Relaxed structures from a DFT study of N on O's site near the interface of Al2O3 on Al0.25Ga0.75N(0001)

They can include metastable forms and reference structures, such as a clean host or a free molecule. Learned potentials proposed many of the starting structures, and made any amorphous part.

A periodic cell (Al71Ga56H4N76O78, net moment 1 μB), relaxed in r2SCAN:
285
Lattice="11.4785 0 0 -0.4415 11.47 0 -0.3357 -0.4538 23.5157" pbc="T T T"
N 3.488 0.887 0.021
N 5.572 3.181 0.045
N 2.523 4.002 0.126
N 10.943 4.798 0.119
N 7.838 5.497 0.072
N 0.795 10.093 0.069
N 0.35 1.685 0.202
N 8.717 2.401 0.156
N 4.705 6.293 0.209
N 6.914 8.594 0.192
N 6.53 0.166 0.322
N 1.73 7.083 0.282
N 10.036 7.845 0.327
N 3.942 9.332 0.267
N 9.109 10.922 0.337
Al 5.169 1.462 0.732
Ga 2.176 2.181 0.727
Ga 7.343 3.722 0.692
Ga 10.469 3.009 0.752
Ga 4.316 4.466 0.771
Ga 1.214 5.256 0.809
Ga 9.565 6.002 0.814
Ga 6.533 6.765 0.786
Ga 2.558 10.627 0.767
Ga 10.95 11.342 0.812
Al 8.278 0.722 0.885
Al 3.48 7.574 0.852
Ga 0.349 8.354 0.856
Ga 8.661 9.092 0.904
Al 5.661 9.839 0.868
N 5.164 1.396 2.677
N 2.146 2.171 2.704
N 10.508 2.973 2.708
N 7.39 3.729 2.692
N 4.307 4.493 2.732
N 6.514 6.801 2.741
N 3.389 7.562 2.739
N 2.544 10.672 2.728
N 8.232 0.686 2.764
N 1.231 5.307 2.762
N 9.604 6.016 2.769
N 0.386 8.309 2.797
N 8.717 9.093 2.821
N 5.653 9.896 2.754
N 10.941 11.374 2.755
Al 6.495 0.187 3.345
Al 3.436 0.935 3.34
Ga 5.631 3.196 3.324
Ga 2.54 3.978 3.346
Ga 0.358 1.702 3.357
Ga 8.727 2.479 3.357
Ga 10.942 4.749 3.383
Ga 7.824 5.505 3.362
Ga 4.744 6.285 3.357
Al 1.675 7.047 3.379
Ga 10.062 7.809 3.386
Ga 6.944 8.582 3.41
Ga 3.861 9.367 3.352
Ga 0.8 10.118 3.4
Ga 9.156 10.894 3.395
N 6.515 0.182 5.245
N 3.399 0.9 5.258
N 0.307 1.726 5.316
N 8.778 2.48 5.317
N 5.639 3.218 5.283
N 2.538 3.98 5.301
N 10.922 4.708 5.344
N 7.805 5.547 5.317
N 4.789 6.318 5.315
N 1.659 7.038 5.278
N 10.029 7.841 5.337
N 3.833 9.39 5.303
N 0.82 10.129 5.347
N 9.166 10.842 5.348
N 6.983 8.564 5.361
Ga 8.279 0.684 5.927
Ga 5.17 1.434 5.905
Ga 2.093 2.195 5.948
Ga 7.41 3.736 5.921
Ga 4.314 4.51 5.894
Ga 9.601 6.028 5.923
Al 6.524 6.809 5.913
Ga 3.423 7.583 5.919
Ga 0.342 8.329 5.939
Al 8.729 9.089 5.932
Ga 5.627 9.871 5.917
Al 2.546 10.635 5.928
Ga 11.383 -0.078 5.962
Al 10.499 2.961 5.95
Ga 1.217 5.258 5.953
N 4.267 4.5 7.837
N 6.529 6.811 7.802
N 8.75 9.102 7.828
N 2.565 10.611 7.828
N -0.061 -0.046 7.921
N 8.282 0.711 7.886
N 5.157 1.451 7.857
N 2.056 2.233 7.927
N 10.495 2.909 7.862
N 7.436 3.704 7.875
N 1.249 5.229 7.931
N 9.615 6.016 7.866
N 3.429 7.627 7.873
N 0.345 8.319 7.889
N 5.581 9.879 7.866
Ga 5.625 3.242 8.444
Ga 4.755 6.303 8.42
Ga 6.959 8.622 8.442
Ga 6.499 0.197 8.503
Ga 3.393 0.926 8.512
Al 0.328 1.694 8.543
Al 8.746 2.452 8.466
Al 2.57 3.974 8.484
Ga 10.905 4.724 8.508
Ga 7.838 5.528 8.47
Ga 1.676 7.056 8.511
Ga 10.055 7.797 8.508
Al 3.853 9.381 8.474
Ga 0.805 10.099 8.536
Ga 9.191 10.889 8.5
N 4.764 6.285 10.342
N 8.775 2.471 10.352
N 5.602 3.279 10.383
N 2.651 3.986 10.397
N 7.811 5.543 10.419
N 6.936 8.703 10.376
N 3.852 9.418 10.372
N 9.21 10.889 10.445
N 6.458 0.211 10.465
N 3.367 0.895 10.484
N 0.302 1.69 10.494
N 10.874 4.702 10.482
N 1.691 7.033 10.487
N 10.06 7.764 10.454
N 0.848 10.051 10.501
Ga 7.406 3.722 10.92
Ga 1.232 5.205 10.898
Ga 5.124 1.521 11.03
Al 10.456 2.936 11.048
Al 4.38 4.57 10.997
Ga 6.502 6.871 10.96
Ga 3.491 7.603 10.984
Ga 8.745 9.113 10.999
Al 5.593 9.913 10.991
Ga 8.276 0.688 11.068
Ga 2.084 2.233 11.065
Ga 0.337 8.263 11.145
Al 2.551 10.604 11.111
Ga -0.065 -0.176 11.177
Ga 9.539 6.016 11.176
H 8.304 0.686 12.602
O 1.158 4.993 12.732
O 6.598 7.347 12.726
O 5.336 9.912 12.731
O 7.343 3.381 12.755
O 4.732 4.773 12.761
O 3.86 7.484 12.792
O 9.069 8.965 12.821
O 4.743 2.032 12.851
O 10.409 2.983 12.874
O 2.589 10.79 12.907
O 1.877 2.423 12.993
O 9.007 6.112 13.009
O 0.236 7.884 13.047
O -0.252 10.745 12.979
Al 5.697 3.401 13.63
Al 8.158 7.653 13.557
Al 0.52 3.554 13.669
Al 5.324 8.295 13.7
Al 8.765 2.863 13.756
Al 3.98 6.042 13.823
Al 0.833 6.382 13.789
Al 4.169 10.747 13.832
Al 10.573 9.205 13.944
Al 3.33 2.17 13.988
Al 1.137 11.174 14.17
O 8.694 1.289 14.623
O -0.361 5.384 14.625
O 2.39 6.165 14.684
O 5.553 0.412 14.819
Al 9.334 5.716 14.799
O 6.969 8.565 14.755
O 4.152 3.538 14.852
O 5.109 6.781 14.921
O 4.258 9.32 14.868
O 3.104 0.692 14.993
O 9.597 7.608 14.991
O 0.436 0.808 15.058
O 6.701 2.924 15.085
O 9.052 3.956 15.067
O 0.716 9.675 15.103
O 9.467 10.199 15.11
Al 10.164 0.447 15.256
Al 7.054 1.095 15.44
O 0.833 3.345 15.404
O 7.523 5.849 15.514
Al 8.003 9.547 15.849
Al 6.518 7.236 16.011
Al 7.51 4.142 16.19
Al -0.156 4.705 16.337
Al 4.524 0.768 16.358
O 7.262 11.014 16.417
Al 2.315 6.284 16.469
Al 0.542 1.917 16.562
Al 4.367 3.855 16.596
Al 4.075 9.064 16.567
N 2.492 8.118 16.688
O 10.302 1.252 16.794
O 9.723 5.697 16.828
Al 0.953 9.186 16.771
Al 9.643 7.48 16.916
O 6.164 1.362 17.039
O 0.728 6.024 16.99
O 7.989 8.173 16.984
O 3.817 2.264 17.138
O 5.942 4.426 17.235
O 5.352 7.972 17.231
O 3.28 5.078 17.317
O 10.786 8.801 17.305
O 3.979 10.694 17.312
O -0.233 3.377 17.558
O 8.489 3.695 17.676
Al 7.155 0.296 17.94
O 1.508 1.314 17.993
Al 9.607 2.37 17.963
O 1.565 9.818 18.381
Al 9.074 5.246 18.564
O 8.479 1.105 18.669
Al 3.26 2.236 18.815
O 9.727 7.127 18.872
Al 5.069 7.584 18.938
Al 10.263 9.198 18.993
Al 1.511 -0.076 19.122
Al 5.888 4.551 19.057
O 5.895 10.719 19.105
O 2.093 3.584 19.223
O 3.732 8.731 19.235
O 8.671 10.019 19.221
Al 4.079 10.58 19.22
O -0.639 10.915 19.201
Al 0.266 3.359 19.343
Al 2.929 5.211 19.253
O 4.65 5.924 19.31
O 1.705 6.57 19.377
O 3.39 0.534 19.487
O 10.553 2.051 19.499
O 4.778 3.198 19.532
O 10.637 4.84 19.497
Al 1.938 8.373 19.542
Al 9.838 0.383 19.577
O 7.525 5.127 19.579
Al -0.174 6.567 19.682
Al 7.096 9.61 19.736
O 6.486 8.016 19.819
O 0.118 8.425 19.96
O 1.573 -0.337 21.035
O 6.701 1.993 21.222
O 0.535 3.524 21.228
O 3.038 5.034 21.18
O 3.976 10.525 21.193
O 9.281 0.523 21.303
O 3.399 2.206 21.439
Al 5.215 2.854 21.423
O 5.785 4.679 21.426
O 2.044 8.597 21.357
O 8.923 3.766 21.476
Al 7.581 5.047 21.518
O 10.815 6.286 21.456
O 7.221 9.678 21.508
Al 3.178 0.379 21.556
O 8.01 6.843 21.61
O 4.809 7.561 21.604
O 10.011 9.195 21.622
Al 0.464 9.521 21.636
Al 10.582 4.465 21.717
Al 8.321 2.036 21.773
Al 2.228 3.553 21.759
Al 6.614 7.992 21.761
Al 4.459 5.813 21.856
Al 3.664 8.924 21.922
Al 9.624 7.455 22.014
Al 8.736 10.392 22.035
H 0.009 1.208 22.695
H 6.224 -0.307 22.811
H 1.359 6.65 22.777

A periodic cell (Al71Ga56H4N76O78, charge +1), relaxed in r2SCAN:
285
Lattice="11.4785 0 0 -0.4415 11.47 0 -0.3357 -0.4538 23.5157" pbc="T T T"
N 3.488 0.884 0.02
N 5.575 3.177 0.055
N 2.525 3.998 0.123
N 10.942 4.794 0.115
N 7.838 5.493 0.077
N 0.796 10.089 0.065
N 0.35 1.682 0.2
N 8.715 2.398 0.159
N 4.706 6.29 0.207
N 6.915 8.59 0.191
N 6.531 0.162 0.321
N 1.73 7.08 0.278
N 10.035 7.841 0.329
N 3.942 9.329 0.261
N 9.109 10.919 0.336
Al 5.17 1.455 0.73
Ga 2.176 2.177 0.721
Ga 10.469 3.006 0.749
Ga 7.343 3.72 0.691
Ga 4.314 4.467 0.765
Ga 1.213 5.254 0.801
Ga 9.565 6.001 0.811
Ga 6.533 6.764 0.782
Al 3.48 7.574 0.846
Ga 2.558 10.623 0.76
Ga 10.951 11.337 0.806
Al 8.277 0.717 0.883
Ga 0.348 8.352 0.851
Ga 8.661 9.09 0.9
Al 5.66 9.836 0.862
N 5.166 1.389 2.678
N 2.147 2.166 2.7
N 10.51 2.967 2.707
N 7.393 3.723 2.696
N 4.311 4.487 2.728
N 6.519 6.794 2.74
N 3.393 7.555 2.735
N 2.547 10.665 2.724
N 8.236 0.68 2.764
N 1.235 5.301 2.757
N 9.609 6.011 2.768
N 0.389 8.303 2.795
N 8.721 9.086 2.819
N 5.656 9.889 2.75
N 10.945 11.369 2.752
Al 6.498 0.18 3.342
Al 3.438 0.928 3.337
Ga 5.631 3.187 3.32
Ga 2.541 3.97 3.341
Ga 3.865 9.361 3.347
Ga 0.361 1.694 3.354
Ga 8.731 2.47 3.356
Ga 10.947 4.742 3.381
Ga 7.828 5.498 3.36
Ga 4.747 6.28 3.352
Al 1.679 7.041 3.375
Ga 10.067 7.804 3.383
Ga 6.948 8.576 3.405
Ga 0.804 10.112 3.396
Ga 9.161 10.889 3.391
N 6.52 0.175 5.244
N 3.404 0.893 5.255
N 0.313 1.718 5.314
N 8.784 2.472 5.317
N 5.645 3.211 5.281
N 2.544 3.973 5.295
N 10.929 4.701 5.342
N 7.812 5.54 5.315
N 4.794 6.31 5.31
N 1.664 7.031 5.275
N 10.035 7.834 5.335
N 3.839 9.383 5.3
N 0.825 10.122 5.344
N 9.172 10.835 5.346
N 6.988 8.558 5.358
Ga 8.284 0.676 5.923
Ga 5.174 1.426 5.902
Ga 2.098 2.188 5.946
Ga 7.415 3.73 5.919
Ga 4.318 4.505 5.891
Ga 9.607 6.023 5.922
Al 6.529 6.803 5.909
Ga 3.427 7.578 5.916
Ga 0.347 8.323 5.938
Al 8.733 9.083 5.929
Ga 5.631 9.864 5.913
Al 2.551 10.629 5.926
Ga 11.389 -0.085 5.959
Al 10.505 2.954 5.95
Ga 1.223 5.252 5.953
N 4.274 4.491 7.832
N 6.537 6.801 7.798
N 8.758 9.091 7.827
N 2.572 10.602 7.826
N -0.053 -0.056 7.919
N 8.29 0.7 7.884
N 5.166 1.442 7.853
N 2.063 2.224 7.924
N 10.503 2.9 7.862
N 7.445 3.694 7.873
N 1.256 5.221 7.927
N 9.623 6.007 7.864
N 3.436 7.617 7.868
N 0.353 8.31 7.886
N 5.59 9.87 7.863
Ga 5.633 3.232 8.441
Ga 4.761 6.294 8.418
Ga 6.967 8.611 8.44
Ga 6.507 0.187 8.497
Ga 3.4 0.917 8.511
Al 0.337 1.685 8.544
Al 8.755 2.443 8.464
Al 2.578 3.965 8.483
Ga 10.913 4.715 8.509
Ga 7.846 5.519 8.469
Ga 1.684 7.047 8.51
Ga 10.065 7.787 8.508
Al 3.859 9.371 8.472
Ga 0.814 10.089 8.536
Ga 9.2 10.879 8.495
N 4.773 6.276 10.337
N 8.782 2.457 10.352
N 5.61 3.27 10.377
N 2.659 3.977 10.394
N 7.82 5.533 10.416
N 6.945 8.694 10.374
N 3.861 9.408 10.367
N 9.222 10.878 10.443
N 6.467 0.202 10.462
N 3.375 0.887 10.481
N 0.31 1.68 10.493
N 10.882 4.692 10.48
N 1.699 7.024 10.483
N 10.07 7.754 10.453
N 0.856 10.041 10.499
Ga 7.412 3.713 10.918
Ga 1.24 5.196 10.897
Ga 5.13 1.513 11.029
Al 10.465 2.926 11.049
Al 4.388 4.56 10.995
Ga 6.509 6.858 10.96
Ga 3.499 7.595 10.983
Ga 8.753 9.102 10.999
Al 5.599 9.903 10.99
Ga 8.284 0.676 11.056
Ga 2.092 2.225 11.066
Ga 0.347 8.255 11.148
Al 2.559 10.595 11.109
Ga -0.053 -0.184 11.18
Ga 9.547 6.006 11.179
H 8.322 0.644 12.596
O 7.352 3.368 12.749
O 1.166 4.988 12.729
O 6.605 7.344 12.722
O 5.34 9.908 12.729
O 4.75 2.025 12.847
O 4.748 4.766 12.754
O 3.871 7.476 12.789
O 9.076 8.955 12.816
O 10.415 2.977 12.872
O 2.593 10.778 12.903
O 1.882 2.417 12.99
O 9.012 6.104 13.008
O 0.246 7.879 13.047
O -0.244 10.735 12.98
Al 5.706 3.392 13.628
Al 8.165 7.645 13.559
Al 0.525 3.55 13.667
Al 5.331 8.29 13.7
Al 8.771 2.864 13.758
Al 3.994 6.031 13.818
Al 0.845 6.377 13.789
Al 4.171 10.745 13.831
Al 10.576 9.192 13.946
Al 3.336 2.166 13.985
Al 1.149 11.168 14.168
O 8.699 1.276 14.598
O -0.352 5.377 14.619
O 2.405 6.151 14.674
O 5.561 0.406 14.814
O 4.161 3.535 14.845
Al 9.343 5.711 14.801
O 6.976 8.562 14.751
O 5.12 6.776 14.916
O 4.266 9.316 14.867
O 3.114 0.683 14.983
O 9.608 7.605 14.985
O 0.446 0.793 15.064
O 6.716 2.918 15.078
O 9.062 3.951 15.07
O 0.723 9.673 15.111
O 9.474 10.192 15.106
Al 10.169 0.441 15.251
Al 7.061 1.089 15.435
O 0.835 3.335 15.401
O 7.533 5.847 15.51
Al 8.007 9.546 15.847
Al 6.525 7.234 16.012
Al 7.513 4.14 16.187
Al -0.149 4.697 16.332
Al 4.53 0.762 16.355
O 7.274 11.017 16.413
Al 2.332 6.302 16.46
Al 0.544 1.913 16.563
Al 4.364 3.853 16.59
Al 4.064 9.054 16.567
N 2.491 8.118 16.7
O 10.297 1.262 16.781
O 9.735 5.694 16.822
Al 0.966 9.173 16.781
Al 9.65 7.477 16.915
O 6.167 1.36 17.032
O 0.734 6.033 16.961
O 7.995 8.169 16.979
O 3.817 2.26 17.128
O 5.941 4.425 17.223
O 5.354 7.967 17.226
O 3.274 5.076 17.313
O 10.792 8.798 17.305
O 3.979 10.69 17.309
O -0.226 3.379 17.56
O 8.49 3.698 17.674
Al 7.157 0.295 17.937
O 1.51 1.317 17.996
Al 9.606 2.372 17.962
O 1.564 9.826 18.388
Al 9.076 5.246 18.562
O 8.478 1.107 18.668
Al 3.255 2.231 18.803
O 9.726 7.117 18.868
Al 5.071 7.58 18.932
Al 5.887 4.549 19.043
Al 10.265 9.202 18.988
Al 1.51 -0.072 19.128
O 5.896 10.718 19.101
O 2.096 3.579 19.228
Al 2.926 5.21 19.249
O 3.736 8.728 19.236
O 8.671 10.019 19.222
Al 4.078 10.58 19.214
O -0.64 10.918 19.199
Al 0.268 3.355 19.344
O 4.65 5.92 19.307
O 1.693 6.558 19.378
O 3.392 0.536 19.488
O 10.553 2.05 19.496
O 4.783 3.193 19.523
O 10.634 4.834 19.506
Al 1.938 8.364 19.525
Al 9.835 0.384 19.578
O 7.521 5.124 19.576
Al -0.178 6.567 19.69
Al 7.095 9.609 19.733
O 6.486 8.013 19.816
O 0.115 8.424 19.956
O 1.573 -0.336 21.037
O 6.692 1.983 21.237
O 0.533 3.517 21.229
O 3.038 5.032 21.179
O 3.978 10.523 21.19
O 9.278 0.523 21.304
O 2.044 8.592 21.346
O 3.405 2.206 21.444
Al 5.208 2.855 21.4
O 5.783 4.672 21.431
Al 3.18 0.377 21.549
O 8.916 3.762 21.477
Al 7.578 5.044 21.507
O 10.812 6.285 21.46
O 7.219 9.675 21.507
O 8.008 6.837 21.611
O 4.809 7.557 21.604
O 10.011 9.193 21.623
Al 0.465 9.516 21.626
Al 10.578 4.462 21.705
Al 8.319 2.033 21.772
Al 2.227 3.551 21.75
Al 6.612 7.989 21.755
Al 4.458 5.811 21.85
Al 3.661 8.921 21.912
Al 9.621 7.454 22.013
Al 8.735 10.389 22.031
H 0.008 1.207 22.693
H 6.224 -0.309 22.81
H 1.357 6.649 22.773

A periodic cell (Al71Ga56H4N76O78, charge +1), relaxed in r2SCAN:
285
Lattice="11.4785 0 0 -0.4415 11.47 0 -0.3357 -0.4538 23.5157" pbc="T T T"
N 3.496 0.892 0.03
N 2.53 4 0.131
N 10.937 4.792 0.11
N 7.835 5.493 0.087
N 0.794 10.092 0.062
N 0.356 1.683 0.204
N 8.714 2.399 0.176
N 4.701 6.289 0.222
N 6.914 8.586 0.194
N 6.531 0.153 0.339
N 1.727 7.081 0.277
N 10.032 7.845 0.323
N 3.941 9.331 0.257
N 9.108 10.922 0.339
N 5.599 3.168 0.363
Ga 2.18 2.178 0.739
Al 5.165 1.408 0.799
Ga 10.477 3.004 0.756
Ga 7.387 3.731 0.751
Ga 4.295 4.487 0.813
Ga 1.206 5.255 0.804
Ga 9.569 6.006 0.814
Ga 6.533 6.763 0.797
Ga 2.554 10.621 0.763
Ga 10.951 11.338 0.812
Al 8.277 0.713 0.9
Al 3.474 7.58 0.852
Ga 0.345 8.354 0.851
Ga 8.661 9.09 0.906
Al 5.659 9.825 0.872
N 5.162 1.372 2.729
N 2.149 2.168 2.712
N 10.511 2.968 2.711
N 7.404 3.729 2.748
N 3.389 7.56 2.739
N 2.542 10.667 2.726
N 8.234 0.68 2.777
N 4.302 4.495 2.774
N 1.229 5.303 2.758
N 9.606 6.015 2.769
N 6.515 6.796 2.752
N 0.386 8.305 2.792
N 8.718 9.088 2.822
N 5.654 9.886 2.758
N 10.943 11.37 2.755
Ga 5.63 3.186 3.336
Al 6.503 0.168 3.367
Al 3.425 0.923 3.362
Ga 0.359 1.694 3.362
Ga 8.744 2.464 3.377
Ga 2.525 3.974 3.361
Ga 10.942 4.746 3.387
Ga 7.833 5.515 3.381
Ga 4.743 6.296 3.372
Al 1.673 7.044 3.379
Ga 10.065 7.808 3.388
Ga 6.948 8.58 3.417
Ga 3.86 9.365 3.356
Ga 0.8 10.112 3.401
Ga 9.161 10.887 3.401
N 6.519 0.174 5.261
N 3.397 0.894 5.272
N 0.309 1.722 5.319
N 8.782 2.474 5.331
N 5.641 3.214 5.296
N 2.538 3.976 5.31
N 10.924 4.705 5.346
N 7.809 5.546 5.33
N 4.79 6.316 5.324
N 1.659 7.034 5.276
N 10.031 7.838 5.338
N 3.834 9.386 5.306
N 0.821 10.125 5.346
N 6.986 8.561 5.365
N 9.169 10.837 5.352
Ga 8.284 0.675 5.937
Ga 5.171 1.425 5.913
Ga 7.413 3.732 5.929
Ga 4.315 4.507 5.901
Ga 9.608 6.028 5.93
Al 6.526 6.809 5.921
Ga 3.419 7.582 5.924
Ga 0.343 8.326 5.942
Al 8.732 9.085 5.937
Ga 5.627 9.862 5.925
Al 2.545 10.628 5.935
Ga 11.387 -0.083 5.966
Ga 2.092 2.19 5.957
Al 10.505 2.958 5.958
Ga 1.217 5.258 5.96
N 4.269 4.497 7.84
N 6.532 6.808 7.806
N 8.753 9.098 7.832
N 2.566 10.606 7.832
N -0.059 -0.05 7.923
N 8.286 0.706 7.892
N 5.161 1.447 7.861
N 2.058 2.229 7.931
N 10.499 2.906 7.867
N 7.441 3.701 7.88
N 1.251 5.227 7.932
N 9.619 6.014 7.87
N 3.43 7.623 7.872
N 0.348 8.315 7.888
N 5.584 9.874 7.87
Ga 5.628 3.238 8.445
Ga 4.755 6.302 8.421
Ga 6.963 8.619 8.447
Ga 6.503 0.191 8.504
Ga 3.395 0.921 8.514
Al 0.331 1.689 8.548
Al 8.752 2.448 8.468
Al 2.572 3.971 8.486
Ga 10.908 4.721 8.513
Ga 7.842 5.527 8.473
Ga 1.677 7.054 8.514
Ga 10.059 7.796 8.511
Al 3.854 9.377 8.477
Ga 0.806 10.095 8.539
Ga 9.195 10.884 8.504
N 4.766 6.285 10.339
N 8.78 2.465 10.353
N 5.607 3.276 10.379
N 2.655 3.983 10.397
N 7.815 5.542 10.419
N 6.939 8.7 10.379
N 3.854 9.413 10.37
N 9.213 10.888 10.449
N 6.463 0.207 10.465
N 3.371 0.891 10.482
N 0.305 1.685 10.495
N 10.878 4.7 10.482
N 1.693 7.031 10.487
N 10.064 7.764 10.455
N 0.847 10.048 10.501
Ga 7.411 3.72 10.914
Ga 1.236 5.203 10.897
Ga 5.128 1.516 11.024
Al 10.462 2.933 11.045
Al 4.385 4.568 10.99
Ga 6.503 6.865 10.961
Ga 3.492 7.6 10.985
Ga 8.748 9.109 11.002
Al 5.593 9.908 10.991
Ga 8.279 0.684 11.065
Ga 2.088 2.229 11.062
Ga 0.341 8.262 11.149
Al 2.551 10.598 11.105
Ga -0.061 -0.18 11.184
Ga 9.545 6.016 11.174
H 8.303 0.678 12.602
O 7.356 3.383 12.746
O 4.753 4.778 12.746
O 1.165 4.993 12.731
O 6.593 7.348 12.724
O 5.33 9.911 12.728
O 4.753 2.027 12.841
O 3.857 7.478 12.793
O 9.066 8.963 12.822
O 10.419 2.982 12.87
O 2.582 10.775 12.897
O 1.879 2.418 12.99
O 9.014 6.122 13.003
O 0.245 7.887 13.049
O -0.254 10.74 12.987
Al 5.707 3.402 13.61
Al 8.15 7.652 13.556
Al 8.777 2.868 13.747
Al 0.529 3.552 13.661
Al 5.317 8.297 13.698
Al 3.988 6.032 13.819
Al 0.85 6.386 13.787
Al 4.16 10.75 13.825
Al 3.338 2.164 13.971
Al 10.568 9.19 13.952
Al 1.141 11.163 14.166
O 8.705 1.293 14.612
O -0.348 5.398 14.627
O 2.401 6.15 14.683
O 5.57 0.405 14.803
O 4.152 3.551 14.815
Al 9.352 5.731 14.783
O 6.968 8.573 14.751
O 5.112 6.781 14.919
O 4.254 9.324 14.865
O 3.123 0.672 14.962
O 9.618 7.621 14.988
O 0.443 0.797 15.071
O 6.711 2.927 15.068
O 9.067 3.966 15.055
O 0.718 9.677 15.121
O 9.467 10.197 15.113
Al 10.166 0.442 15.255
Al 7.063 1.102 15.428
O 0.82 3.341 15.4
O 7.545 5.873 15.478
Al 7.999 9.553 15.847
Al 6.52 7.243 16.002
Al 7.528 4.161 16.147
Al 4.539 0.752 16.327
Al -0.156 4.706 16.331
O 7.272 11.027 16.415
Al 2.32 6.31 16.467
Al 0.522 1.922 16.55
Al 4.359 3.865 16.552
Al 4.043 9.05 16.561
N 2.482 8.114 16.739
O 10.292 1.255 16.796
O 9.728 5.706 16.827
Al 0.97 9.178 16.791
Al 9.651 7.491 16.909
O 6.158 1.369 17.026
O 0.735 6.014 16.996
O 7.993 8.175 16.979
O 3.8 2.26 17.055
O 5.941 4.478 17.143
O 5.354 7.986 17.221
O 3.272 5.069 17.305
O 10.792 8.809 17.32
O 3.97 10.697 17.305
O -0.239 3.381 17.56
O 8.475 3.71 17.662
Al 7.15 0.304 17.931
O 1.513 1.321 17.992
Al 9.594 2.382 17.96
O 1.564 9.853 18.404
Al 9.071 5.262 18.555
O 8.457 1.13 18.68
Al 3.128 2.195 18.666
Al 5.893 4.619 18.93
O 9.719 7.123 18.878
Al 5.067 7.607 18.926
Al 10.254 9.208 19.001
O 5.886 10.739 19.106
Al 1.495 -0.071 19.155
O 2.085 3.575 19.211
Al 2.929 5.211 19.228
O 8.658 10.036 19.221
Al 4.065 10.597 19.206
O -0.651 10.928 19.23
Al 0.252 3.369 19.347
O 4.655 5.94 19.279
O 3.738 8.747 19.255
O 4.794 3.24 19.378
O 1.697 6.557 19.392
O 3.391 0.578 19.491
O 10.547 2.055 19.498
O 10.619 4.835 19.514
Al 1.94 8.369 19.515
Al 9.816 0.396 19.584
O 7.5 5.133 19.564
Al -0.177 6.572 19.689
Al 7.082 9.626 19.739
O 6.481 8.027 19.819
O 0.116 8.43 19.956
O 1.587 -0.309 21.052
Al 5.185 2.892 21.098
O 0.546 3.527 21.229
O 3.054 5.023 21.157
O 3.979 10.538 21.188
O 9.24 0.534 21.308
O 6.628 1.988 21.313
O 2.043 8.606 21.341
O 3.495 2.248 21.476
O 8.894 3.754 21.473
O 5.758 4.633 21.452
Al 7.558 5.035 21.512
O 10.805 6.284 21.459
O 7.211 9.678 21.514
Al 3.208 0.398 21.565
O 7.995 6.826 21.611
O 4.806 7.546 21.608
O 10.001 9.197 21.615
Al 0.469 9.526 21.628
Al 10.571 4.46 21.704
Al 8.288 2.036 21.799
Al 2.243 3.561 21.765
Al 6.608 7.989 21.757
Al 4.453 5.803 21.87
Al 3.663 8.926 21.904
Al 9.613 7.454 22.008
Al 8.727 10.393 22.037
H 0.021 1.208 22.698
H 6.208 -0.306 22.829
H 1.353 6.652 22.772
